{"formula": "reactant complex (RC) of the oxidative addition RuH₂(PF₃)₃(g) + CH₃CH₂I(g) → RuH₂(C₂H₅)I(PF₃)₃(g)", "case": "singlet", "xc": "ωB97X-D3(BJ)", "d(C–I) for the bond broken by the reaction [Å]": 2.13, "MBO of the C–I bond that breaks in the reaction": 1.00, "separation of the ruthenium and carbon atoms between which the reaction forms a bond [Å]": 3.79, "Ru-C Mayer bond order (bond formed by the reaction)": 0.00, "separation of the ruthenium and iodine atoms between which the reaction forms a bond [Å]": 2.69, "Ru-I Mayer bond order (bond formed by the reaction)": 0.61}